DFT results

We ran r²SCAN on Al2FeGe (P42/mnm, No. 136) and found that its net moment is 0.25 μB per atom. We ran r2SCAN+rVV10 on MnSc2HfSe6 (C2/m) and found that its net moment is 0.00 μB per atom. We ran r²SCAN on Al3O4 (P-3, No. 147) and found that its net moment is 0.00 μB per atom. When CoNiKTe2 (I-4m2, No. 119) is calculated with r2SCAN+rVV10, the net moment is 0.00 μB per atom.